Computed values

transition-state theory on rev-vdW-DF2//r2SCAN+rVV10 run on methylated amorphous SiO2 with 2.8 Si-CH3/nm² and 1.4 OH/nm² (model of SiOCH), (2,4-dimethylpentadienyl)(ethylcyclopentadienyl)ruthenium adsorbed on a full inhibitor layer of bis(dimethylamino)dimethylsilane (bound by SiMe2(NMe2)2 + H* → SiC4H12N* + C2H7N; 0.7 per nm²), at a gas pressure of 10 Pa, in a 1.45 nm² simulation cell (remark: not checked against measurements; one patch of a glass that a learned potential made; the slab may have a lower form; with estimated vibrations) finished: log10 of the equilibrium fractional coverage by the intact molecule, ignoring reactions (250 °C) = -9.5
transition-state theory on optB88-vdW//r2SCAN+rVV10 run on pristine W(110), tricarbonyl(2,3-dimethylbutadiene)ruthenium adsorbed, at a gas pressure of 10 Pa, in a 1.13 nm² simulation cell (remark: not checked against measurements) finished: log10 of the equilibrium fractional coverage by the intact molecule, ignoring reactions (250 °C) = 0.0
transition-state theory on optB88-vdW//r2SCAN+rVV10 run on pristine Ru(0001), bis(ethylcyclopentadienyl)ruthenium adsorbed on a full inhibitor layer of acetic acid (bound by AcOH → C2H3O2* + ½ H2; 7.6 per nm²), at a gas pressure of 10 Pa, in a 1.57 nm² simulation cell (remark: not checked against measurements; with estimated vibrations) finished: log10 of the equilibrium fractional coverage by the intact molecule, ignoring reactions (250 °C) = -9.1
transition-state theory on optB88-vdW//r2SCAN+rVV10 run on clean TiN(100), bis(cyclopentadienyl)ruthenium adsorbed on a full inhibitor layer of bis(dimethylamino)dimethylsilane (bound by SiMe2(NMe2)2 → SiC4H12N* + C2H6N*; 1.1 per nm²), less one molecule per cell,, at a gas pressure of 10 Pa, in a 1.78 nm² simulation cell (remark: not checked against measurements; with estimated vibrations) finished: log10 of the equilibrium fractional coverage by the intact molecule, ignoring reactions (250 °C) = -4.7
transition-state theory on optB88-vdW//r2SCAN+rVV10 run on a-Si3N4 with an areal density of 4.3 per nm² for NH2 and 4.3 per nm² for NH, dimethylbis(methylcyclopentadienyl)hafnium adsorbed on a full inhibitor layer of acetic acid (bound by AcOH + NH2* → C2H3O2* + NH3; 4.3 per nm²), at a gas pressure of 10 Pa, in a 1.16 nm² simulation cell (remark: not checked against measurements; one patch of a glass that a learned potential made; the slab has a lower form; with estimated vibrations) finished: log10 of the equilibrium fractional coverage by the intact molecule, ignoring reactions (250 °C) = -3.7
transition-state theory on rev-vdW-DF2//r2SCAN+rVV10 run on amorphous Al2O3 with 7.2 OH per nm², H2 adsorbed on a full inhibitor layer of ethanethiol (bound by EtSH + OH* → C2H5S* + H2O; 4.5 per nm²), 1.11 nm² cell, gas at 10 Pa (remark: r2SCAN+rVV10 missed its lab check on layers' densities and losses; one patch of a glass that a learned potential made; the slab has a lower form) finished: log10 of the equilibrium fractional coverage by the intact molecule, ignoring reactions (250 °C) = -8.0